[PBEsol ΔSCF on r2SCAN+rVV10 geometries] hydroxylated MgO(111) substrate with 13.1 × 10¹⁴ bridging OH groups/cm², Mg atom (bonded to 3 O of the surface) of the adsorbed product of the step O-H* + O-Mg(C5H5)* → (O)2Mg* + CpH (earlier: MgCp2 binds at O-H and loses Cp as CpH), coverage 1.09 per nm² (remark: its lab check passed, but had no case like this; its calibration, in a metal, may not carry over; the product may have lower forms): Mg 2p3/2 XPS peak position on a binding-energy scale zeroed at the adsorbate-free surface's vacuum level and calibrated with one measured line = 53.02 eV